DFT results

According to r2SCAN+SOC + Boltzmann transport with a constant mean free path, Nb4CoSi in P4/mcc (r²SCAN geometry) (remark: the same calculation in r2SCAN missed its lab check) has a Hall carrier density at 295 K from the absolute value of the average Hall coefficient of 3.02 ×10²² cm⁻³ and a carrier Hall mobility normalised to a mean free path of 1 nm at 295 K of 1.24 cm²/(V s). At the r2SCAN with a full core hole level, an O atom (of a hydroxyl; neighbours Zn at 1.92 Å (which has 4 O), In at 2.18 Å (5 O); H at 0.990 Å; 0.99 Å from the defect) at interstitial H (charge +1; as a hydroxyl; nearest metals Zn at 2.4 Å, In at 2.5 Å, Ga at 2.5 Å, Ga at 2.5 Å and Zn at 2.6 Å) in a-InGaZnO (In:Ga:Zn = 2:1:2) (remark: such values missed their lab check; a learned potential made the glass) shows a shift in the O K-edge absorption threshold with respect to the same atom without the defect of 1.31 eV and an O K-edge XAS spectral centroid relative to that of the same atom in the absence of the defect of 0.58 eV. At the GGA-PBEsol level, one adsorbed molybdenum atom on the (110) surface of Mo (unreacted adsorbed state) (remark: the same calculation in r2SCAN+rVV10 missed its lab check) shows an E_bind vs. free atom (> 0 if bound) of 5.93 eV. At the ωB97M-V//ωB97X-D3(BJ) level, the gas-phase dissociation ZnMe(CH2Ph)⁻ → Zn(CH2Ph) + CH3⁻ (remark: not checked against measurements; the ion is at best metastable) shows a 0 K dissociation energy of 2.82 eV. According to rev-vdW-DF2, cyclo-[CH(SiCl3)CHCHCHCH] on Si-terminated Mo3Si(110) has a closest C(ads)–Si(surf) contact of 2.03 Å, a closest C(ads)–Mo(surf) contact of 2.28 Å, a maximum Cl–Si bond distance in the adsorbate of 2.06 Å, a silicon–carbon bond length in the adsorbate of 1.88 Å and a largest C-C bond length inside the adsorbate of 1.55 Å. According to r2SCAN-D4//ωB97X-D3(BJ), the reaction BF(OH2)(g) + e⁻ → BF(g) + H2O⁺(g) + 2e⁻ (remark: not checked against measurements; the neutral has a lower form) has a thermochemical threshold at 0 K of 12.43 eV. According to RPBE//r2SCAN+rVV10, the reaction C2H5* → H* + C2H4(g) (β-hydride elimination; the group's β H atom goes to a surface Ga atom that is two bonds from its site) at two neighbouring top atoms (Ga-C2H5 and Ga-H) on otherwise H-covered GaN(0001) (H on three top atoms in four, 1.05 nm² cell) (remark: not checked against measurements) has an energy of reaction to the separated products of 0.95 eV, a surface reaction energy excluding product desorption of 0.97 eV and an energy cost of desorbing the gaseous product from the surface of -0.02 eV. At the LAK on r2SCAN geometries level, an O atom (neighbours Zn at 1.91 Å (which has 3 O), Zn at 1.95 Å (4 O), Zn at 1.98 Å (4 O), Zn at 2.02 Å (4 O); H at 2.30 Å; 2.3 Å from the defect) at interstitial H (charge 0; as H on metal; nearest metals Zn at 1.8 Å, Zn at 1.8 Å, Ga at 2.4 Å, Ga at 2.7 Å and Zn at 3.0 Å) in a-InGaZnO (In:Ga:Zn = 1:3:6) (remark: a learned potential made the glass; the structure isn't a minimum in HSE06; this form is never the stable one in HSE06) shows a local s spin magnetization inside the PAW sphere of 0.005 electrons and a p-orbital spin population in the atom's PAW sphere of 0.154 electrons. According to r2SCAN+rVV10 on rescaled r2SCAN geometries, C trapped at a vacancy of Ni in Ni3Si in Pm-3m (C next to 5 Ni, including the vacancy's formation, C taken from diamond, removed Ni referred to the pure element) (remark: not checked against measurements) has an energy of solution ΔE_sol (ZPE not included) of 2.70 eV. At the PBEsol + defect scattering theory level, a Zn_Al center in NiAl in Pm-3m (remark: not checked against measurements) shows a residual resistivity per atomic percent in the dilute limit of 0.388 μΩ cm per at.%. According to harmonic transition-state theory on RPBE//rev-vdW-DF2, the surface reaction Mo(NH)Cl3(ads) → MoNCl3(ads) + H(ads) on the Mo/N-terminated (001) plane of β-Mo2N has a 300 °C reverse rate constant per site at unit coverages, log10(k/s⁻¹) of 3.1. At the r2SCAN-D4//ωB97X-D3(BJ) level, the oxidative addition reaction Co(CO)3 + CH3CH2I → Co(C2H5)I(CO)3 in the gas phase (remark: the same calculation in ωB97M-V missed its lab check on transition metals' reaction enthalpies; the path may end in a higher isomer of the product) shows an enthalpy of reaction at 298 K of -88.7 kJ/mol. At the HSE level, La on the Al site of an amorphous Al2O3 film stacked between Mo(110) electrodes (in amorphous Al2O3, 5.6 Å from the outermost electrode layer at interface 1, site with 4 O nearest neighbours, areal density 8.9×10¹³ cm⁻²) (remark: one site in one model) shows a defect-induced gain in Bader electrons of the electrode of -0.17, a shortest bond distance from the La atom, to a neighboring O of 2.3 Å and a Bader charge on La of 2.18 e. According to LDA, polar orthorhombic (Pca21) HfO2 ((111) film at +1% biaxial strain, lowest unconstrained path found for polarization reversal in 32 formula units) (remark: not checked against measurements) has a barrier height for polarization switching of 59.1 meV per formula unit. According to r2SCAN+SOC + Boltzmann transport with a constant mean free path, klockmannite CuSe in P63/mmc (r2SCAN structure) (remark: the same calculation in r2SCAN missed its lab check; so anisotropic that a polycrystal's value can lie far from the mean) has a Hall carrier density at 295 K from the absolute value of the average Hall coefficient of 1.06 ×10²² cm⁻³ and a carrier Hall mobility normalised to a mean free path of 1 nm at 295 K of 2.38 cm²/(V s). According to HSE, an interstitial N2 molecule in amorphous In-Ga oxide (In:Ga = 1:5) (Fermi level at the conduction band minimum, against N2 gas) (remark: a learned potential made the glass; not checked against measurements; without dispersion) has a standard deviation σ of ΔEf(q = 0) over sites adjoining voids of 0.37 eV.